Simulation summary

compound & symmetry & theory & remark & result & experiment \\
\hline
Al₄Mn₅CdAs₄Se₆ & Pm & Boltzmann equation in r2SCAN & without scattering by spins & lattice thermal conductivity anisotropy κ_max/κ_min at 300 K (r2SCAN) 2.2; lowest directional κ_L at 300 K (r2SCAN) 3.97 W m⁻¹ K⁻¹; average lattice thermal conductivity at 300 K from the Boltzmann transport equation with r2SCAN 6.09 W m⁻¹ K⁻¹ & - \\
monoclinic Gd₂O₃ & - & Boltzmann equation in r2SCAN & without scattering by spins & lattice thermal conductivity anisotropy κ_max/κ_min at 300 K (r2SCAN) 1.3; lowest directional κ_L at 300 K (r2SCAN) 2.43 W m⁻¹ K⁻¹; average lattice thermal conductivity at 300 K from the Boltzmann transport equation with r2SCAN 2.89 W m⁻¹ K⁻¹ & Gd2O3 (Ia-3): thermal conductivity = 0.1 W/(cm K) \\
monoclinic Cu₂GeS₃ & - & Boltzmann equation in r2SCAN & - & lattice thermal conductivity anisotropy κ_max/κ_min at 300 K (r2SCAN) 1.1; lowest directional κ_L at 300 K (r2SCAN) 5.69 W m⁻¹ K⁻¹; mean phonon Γ/ω (r2SCAN, 300 K) 3.5 %; average lattice thermal conductivity at 300 K from the Boltzmann transport equation with r2SCAN 6.01 W m⁻¹ K⁻¹ & thermal conductivity = 1.2 W/(m K) (polycrystal, 298 K) \\
Mg₆LuNaS₈ & Immm & Boltzmann equation in r2SCAN & - & lattice thermal conductivity anisotropy κ_max/κ_min at 300 K (r2SCAN) 1.1; lowest directional κ_L at 300 K (r2SCAN) 4.24 W m⁻¹ K⁻¹; mean phonon Γ/ω (r2SCAN, 300 K) 2.0 %; average lattice thermal conductivity at 300 K from the Boltzmann transport equation with r2SCAN 4.48 W m⁻¹ K⁻¹ & - \\
Pt2IrTeSe5 & P2/m & Boltzmann equation in r2SCAN & without scattering by electrons & lattice thermal conductivity anisotropy κ_max/κ_min at 300 K (r2SCAN) 13.0; lowest directional κ_L at 300 K (r2SCAN) 2.94 W m⁻¹ K⁻¹; average lattice thermal conductivity at 300 K from the Boltzmann transport equation with r2SCAN 19.44 W m⁻¹ K⁻¹ & - \\
ZnCdMg₃₀O₃₂ & P4/mmm & Boltzmann equation in r2SCAN & - & lattice thermal conductivity anisotropy κ_max/κ_min at 300 K (r2SCAN) 1.1; lowest directional κ_L at 300 K (r2SCAN) 20.5 W m⁻¹ K⁻¹; mean phonon Γ/ω (r2SCAN, 300 K) 1.0 %; average lattice thermal conductivity at 300 K from the Boltzmann transport equation with r2SCAN 21.23 W m⁻¹ K⁻¹ & - \\
SrZnGaSi5As2 & P3m1 & Boltzmann equation in r2SCAN & without scattering by electrons; metallic, and in good metals electrons carry most of the heat; the lattice part leaves out scattering by electrons, so may be too high & lattice thermal conductivity anisotropy κ_max/κ_min at 300 K (r2SCAN) 11.9; lowest directional κ_L at 300 K (r2SCAN) 1.05 W m⁻¹ K⁻¹; average lattice thermal conductivity at 300 K from the Boltzmann transport equation with r2SCAN 8.67 W m⁻¹ K⁻¹ & - \\